Crystal	Symmetry	System	Functional	Result	measured
rhombohedral Zr<sub>3</sub>Te<sub>2</sub>S	No. 155	-	PBE	lattice constant a 6.402 Å; lattice constant c 11.28 Å	-
trigonal SnSi<sub>5</sub>	No. 164	-	PBEsol	lattice constant a 3.947 Å; lattice constant c 19.68 Å	-
tetragonal Al<sub>3</sub>As<sub>2</sub>Sb	No. 119	Ge<sub>Sb</sub> center, 1 in 5	PBE	lattice constant a 4.122 Å; lattice constant c 17.85 Å; mean distance from the doped site to its 4 nearest neighbours 2.486 Å; change in volume per atom -1.372 %	-
NiAs-type ScTe	P63/mmc	S substituting for Te, under +1% of biaxial strain in the (0001) plane, 12.5% S	PBEsol	lattice constant a 4.083 Å; lattice constant c 6.671 Å; mean distance from the doped site to its 6 nearest neighbours 2.633 Å; change in volume per atom -2.768 %	-
tetragonal La<sub>3</sub>Si<sub>2</sub>	No. 127	-	PBEsol	lattice constant a 7.828 Å; lattice constant c 4.367 Å	a = 7.87, c = 4.5 Å
cubic ordered Cd<sub>0.75</sub>Zn<sub>0.25</sub>Se	No. 215	-	PBEsol	lattice constant a 5.973 Å	-
β-Ge<sub>3</sub>N<sub>4</sub>	No. 176	C<sub>N</sub> center (site 2 of 2), 1 in 16	PBEsol	lattice constant a 8.152 Å; lattice constant c 3.091 Å; mean distance from the doped site to its 3 nearest neighbours 1.908 Å; change in volume per atom 1.217 %	-
cubic ordered CaTe<sub>0.75</sub>Se<sub>0.25</sub>	No. 221	-	PBEsol	lattice constant a 6.206 Å	-
hexagonal ordered GaSe<sub>0.5</sub>S<sub>0.5</sub>	No. 187	Bi<sub>S</sub> center, 1 in 8	r2SCAN+rVV10	lattice constant a 3.704 Å; mean distance from the doped site to its 3 nearest neighbours 2.675 Å	-
InGaPAs	R3m	-	PBEsol	lattice constant a 4.069 Å; lattice constant c 20.13 Å; density 5.014 g/cm³; mean distance to the nearest neighbour 2.469 Å; shortest distance between two atoms 2.442 Å	-
In3Al2As5	Cm	Mg substituting for In (site 2 of 2), 1 in 9	r2SCAN	lattice constant a 7.214 Å; lattice constant b 21.04 Å; lattice constant c 4.164 Å; mean distance from the doped site to its 4 nearest neighbours 2.574 Å; change in volume per atom -0.531 %	-
rhombohedral B<sub>2</sub>Al<sub>3</sub>P<sub>4</sub>As	No. 160	Si<sub>P</sub> center (site 2 of 4), 1 in 16	r2SCAN	lattice constant a 3.620 Å; lattice constant c 46.02 Å; mean distance from the doped site to its 4 nearest neighbours 2.239 Å; change in volume per atom -0.162 %	-
trigonal ordered Sn<sub>0.5</sub>Si<sub>0.5</sub>C	No. 156	-	PBEsol	lattice constant a 3.320 Å; lattice constant c 10.95 Å	-
trigonal AlIn<sub>2</sub>P<sub>2</sub>As	No. 156	Te<sub>As</sub> center, 1 in 4	r2SCAN	lattice constant a 4.149 Å; lattice constant c 10.23 Å; mean distance from the doped site to its 4 nearest neighbours 2.839 Å; change in volume per atom 2.675 %	-
triclinic VAg<sub>3</sub>O<sub>4</sub>	No. 2	Pb<sub>Ag</sub> center (4-fold site), 1 in 12	r2SCAN	lattice constant a 4.993 Å; lattice constant b 5.613 Å; lattice constant c 9.800 Å; mean distance from the doped site to its 4 nearest neighbours 2.505 Å; change in volume per atom 1.986 %	-
hexagonal AlBNP	No. 187	Si<sub>Al</sub> center, 25% Si	r2SCAN+D3(BJ)	lattice constant a 3.120 Å; lattice constant c 6.304 Å; mean distance from the doped site to its 3 nearest neighbours 1.745 Å; change in volume per atom -9.572 %	-